Calculated properties

When N_C in C1 Li1 (Immm) (1-in-16 replacement) is calculated with r²SCAN, the ΔE_sub is -0.4 eV. When Cd_Ga in Ga1 N3 Sc1 Y1 (P3m1) (1-in-4 replacement) is calculated with GGA-PBEsol, the ΔE_sub is 2.4 eV. We ran PBE+D3(BJ) on Cl_S (site 5 of 5) in S5 Se3 Sn4 (P1) (1-in-10 replacement) and found that its ΔE_sub is -0.5 eV. We ran GGA-PBE on Ca_Sr in C3 Hf1 N6 Sr1 (R3) (1-in-4 replacement) (remark: doubtful: it includes the strain energy of another functional's geometry) and found that its ΔE_sub is 0.2 eV. When Pb_Ag in Ag1 Al3 Cu1 (P3m1) (1-in-6 replacement) is calculated with GGA-PBEsol (remark: doubtful), the ΔE_sub is 1.3 eV. When Ge_As (site 2 of 2) in As2 In5 P3 (Cm) (1-in-6 replacement) is calculated with PET-MAD-S 1.6 (machine-learned potential), the ΔE_sub is 1.5 eV. When Te_Se (site 4 of 4) in Ga1 In3 Se4 (P3m1) (1-in-16 replacement) is calculated with PBE+D4, the ΔE_sub is 0.6 eV. When zinc at the boron position in B1 Ba1 F2 In1 O3 (P-62c, hexagonal) (1 in 6) is calculated with GGA-PBEsol, the ΔE_sub is 6.4 eV. When Zn_Si in Al1 Si2 Y2 (C2/m) (1-in-14 replacement) is calculated with r²SCAN, the ΔE_sub is 1.0 eV. We ran GGA-PBEsol on Sn_Sb (next to 2 Al and 2 Ga) in Al2 Ga1 Sb3 (Imm2) (1-in-15 replacement) and found that its ΔE_sub is 0.8 eV. We ran GGA-PBEsol on N_B in B2 C1 Th1 (R-3m) (1-in-12 replacement) and found that its ΔE_sub is 1.4 eV. We ran GGA-PBEsol on O_N (next to 1 Al and 5 Sc) in Al1 N4 Sc3 (Cmmm) (1-in-16 replacement) and found that its ΔE_sub is -3.0 eV. When Al substituting for Cd in SnCdSe2 (P4/mmm) (1 in 8) is calculated with GGA-PBEsol, the ΔE_sub is 0.0 eV. When Sn_Si (site 1 of 2) in Ge1 O8 Si3 (C2) (1-in-6 replacement) is calculated with PET-OMat-S (machine-learned potential), the ΔE_sub is 4.7 eV. We ran SevenNet-0 (machine-learned potential) on Pb substituting for Sn in HfSnO4 (Pmn21) (1 in 4) and found that its ΔE_sub is 2.7 eV. When Sc substituting for Nb in NbTa3O8 (P4/mmm) (1 in 4) is calculated with r²SCAN, the ΔE_sub is -4.6 eV. When Bi_Sn in Si7 Sn1 (Amm2) (1-in-4 replacement) is calculated with GGA-PBEsol, the ΔE_sub is 0.9 eV. When Hg_Na in H1 Na1 O4 Te1 (P2₁/c) (1-in-4 replacement) is calculated with MS2 (remark: doubtful: it includes the strain energy of another functional's geometry), the ΔE_sub is 3.8 eV. We ran r2SCAN+rVV10 on Cl_Se (site 5 of 5) in S1 Se5 Sn2 Ti1 (P3m1) (1-in-20 replacement) (remark: doubtful: it includes the strain energy of another functional's geometry) and found that its ΔE_sub is -0.7 eV. When Au_Mg in Mg1 N2 Si1 (R-3m) (1-in-7 replacement) is calculated with PBE+D3, the ΔE_sub is 6.9 eV. We ran DFT-LDA on In_Ag in Ag1 Al1 (R-3m) (1-in-16 replacement) (remark: doubtful: it includes the strain energy of another functional's geometry) and found that its ΔE_sub is 0.5 eV. When B_C (site 2 of 3) in C3 W2 Zr2 (R3m) (1-in-12 replacement) is calculated with r²SCAN, the ΔE_sub is 0.1 eV. We ran GGA-PBE on As_Se (site 1 of 2) in 3R-MoSe₂ (biaxial ε∥ = -0.75% on (0001), doping level 1/24) (remark: doubtful: it includes the strain energy of another functional's geometry) and found that its ΔE_sub is 1.7 eV. When Al substituting for Ge in Ge (P-3m1) (1 in 36) is calculated with PET-OMat-S (machine-learned potential), the ΔE_sub is 0.2 eV. When B_Si (next to 1 Ge and 3 Sn) in Ge1 Si1 Sn2 (P3m1) (1-in-8 replacement) is calculated with r²SCAN (remark: doubtful), the ΔE_sub is 0.7 eV. We ran PET-OMat-S (machine-learned potential) on Al_Ga in α-GaN (1-in-18 replacement) and found that its ΔE_sub is -1.9 eV. When Cl_S (site 2 of 4) in Be1 S4 Zn3 (P3m1) (1-in-16 replacement) is calculated with GGA-PBEsol (remark: doubtful: the cell, or its vacuum, may be too small for this result), the ΔE_sub is 1.5 eV. We ran optB88-vdW on Pb substituting for Ti in TiAlO3 (R-3) (1 in 8) (remark: doubtful: it includes the strain energy of another functional's geometry) and found that its ΔE_sub is 5.7 eV. When Rh substituting for Ru (next to 3 Ge, 6 Ru and 4 Si) in Ru2GeSi (P21) (1 in 16) is calculated with MACE-MPA-0 (machine-learned potential), the ΔE_sub is -0.5 eV. When Al_Ir in rutile IrO₂ (1-in-8 replacement) is calculated with PET-OMAD-S (machine-learned potential), the ΔE_sub is -5.4 eV. When Cr_Mo in Mo1 S3 Se1 W1 (P3m1) (1-in-4 replacement) is calculated with rVV10 (remark: doubtful: it includes the strain energy of another functional's geometry), the ΔE_sub is 0.9 eV. When Sn substituting for Al (4-fold site) in ScAl3C3 (P63/mmc) (1 in 18) is calculated with PET-OMat-S (machine-learned potential), the ΔE_sub is 2.6 eV.